Computed values

## gas-phase reaction Co(iPr-amd)2 + HF → CoF(iPr-amd) + HiPr-amd, iPr-amd: N,N'-diisopropylacetamidinato
PBE0-D3(BJ) results
remark: not checked against measurements; the saddle lies below the separated products; the reactants first form a complex; the barrier from the reactants' complex may be much higher
one-step enthalpic barrier at 298 K, measured from the isolated reactants: -44.8 kJ/mol
entropy of activation at 298 K and 1 bar (elementary step, from separated reactants): -162 J/(mol K)

## InF3(01-12), ligand transfer F* + Si(CH3)4 → CH3* + SiF(CH3)3, which hands CH3 to a top In atom (originally bonded to 6 F), 1.17 nm² cell
rev-vdW-DF2//r2SCAN+rVV10 results
remark: not checked against measurements
pre-reaction adsorption energy, negative for a bound state: -0.33 eV
energy change of reaction, separated reactants to products after desorption: -0.24 eV
ΔE from separated reactants to adsorbed products, prior to desorption: -1.09 eV
reaction energy of the product desorption step: 0.85 eV

## 4H-SiC, Pt_i, overall spin moment 0 μB when the defect charge is 0, 1 μB when it is -1
r²SCAN results
remark: this method missed its lab check
charge-state transition level (-1/0) referenced to the VBM: 2.33 eV
charge-state transition level (-1/0) under the CBM: 0.28 eV

## InGaZnO4 in P2/m, F_i, Ga and Zn ordered in rows, charge 0, spin 1/2, about Cs symmetry, nucleus: O with 1 Ga at 1.90 Å and 2 Zn at 1.99 Å, 2.22 Å from the atom with the most spin
r2SCAN on HSE06 geometries results
remark: in a test radical the isotropic part was over 25% off the all-electron value
¹⁷O Fermi contact term: -79.9 MHz
¹⁷O dipolar hyperfine coupling T (A∥ = a_iso + 2T): -65.6 MHz

## (101)-oriented α-cristobalite SiO2 with a single-silanol surface concentration of 4.9 × 10¹⁴ cm⁻², Al atom (bonded to 3 H and N, and to O of the surface) of intact adsorbed AlH3(NEtMe2), coverage = 0.61/nm2
r2SCAN+rVV10 results
shortest Al–H bond: 1.59 Å
longest Al-H bond distance: 1.65 Å
d(Al–N): 2.12 Å
d(Al–O_surf): 2.25 Å
height relative to the topmost heavy atom of the surface before adsorption: 1.4 Å

## gas-phase dissociative ionization e⁻ + HfCp(OH) → HfCp⁺ + OH + 2 e⁻
PBE0-D3(BJ)//ωB97X-D3(BJ) results
remark: not checked against measurements; a ground state's spin is unsure
thermochemical threshold at 0 K: 11.52 eV

## two-atom system of uncharged H and P in free space, lowest-lying state found, unrestricted orbitals
scalar-relativistic r2SCAN results
twice the total spin projection (2S_z) at 1.2 Å: 2

## gas-phase dissociation Pd(allyl)H⁺ (rearranged) → PdH⁺ + allyl
ωB97M-V//ωB97X-D3(BJ) results
remark: not checked against measurements; unsure, as CCSD(T) disagrees
0 K dissociation energy: 3.92 eV

## polar orthorhombic (Pca2_1) HfO2, Sn on 6.25% of cation sites, uncompensated O vacancies on 1.56% of O sites, fully relaxed (zero stress), one Hf30Sn2O63 SQS realization, single ferroelectric domain, Voigt axes 1 ∥ long lattice vector and 3 ∥ P counted from fluorite
LDA results
remark: not checked against measurements
elastic tensor component C11: 396 GPa
elastic tensor component C22: 388 GPa
elastic tensor component C33: 383 GPa
elastic tensor component C23: 129 GPa
elastic tensor component C13: 119 GPa
elastic tensor component C12: 153 GPa

## Co–ligand bond scission on Al/Co-terminated CoAl(110) (Co(cyclo[CCHCHCHCH])* → Co* + cyclo[CCHCHCHCH]*)
harmonic transition-state theory on r2SCAN+rVV10//rev-vdW-DF2 results
remark: the same calculation in rev-vdW-DF2 missed its lab check on barriers; the energy of spin polarization is rev-vdW-DF2's; the program warned about an electronic state; the saddle has no imaginary mode on a rigid slab; may be too high, as its change with spin is borrowed; the slab's lower magnetic state isn't used
log10 of the reverse rate coefficient in s⁻¹ per surface site at 300 °C, for unit coverages of the reacting species: 11.5

## bare (0001) face of ruthenium, reaction HfCp(OMe)3 → C8H13HfO3* + H* (by C-H scission; HfCp(OMe)3 = (cyclopentadienyl)trimethoxohafnium) at a full inhibitor layer of (dimethylamino)trimethylsilane (bound by SiMe3(NMe2) → SiC5H14N* + ½ H2; 1.9 per nm²), less one molecule per cell,, 1.57 nm² of surface per supercell
r2SCAN+rVV10 results
remark: not checked against measurements; an unconfirmed saddle
transition-state energy referenced to the reactants at infinite separation: -1.94 eV
activation energy from the adsorbed state: 0.50 eV
ΔE‡ shift of the TS level by the inhibitor (inhibited − uninhibited, best site on each): 0.54 eV

## TS of the ligand exchange MoF6(g) + Al(CH3)2Cl(g) → MoClF5(g) + Al(CH3)2F(g), S = 0 pathway, step 1 of 2
ωB97X-D3(BJ) results
absolute frequency of the imaginary mode: 88 cm⁻¹
total Hirshfeld charge of the reactant 1 fragment: 0.20 e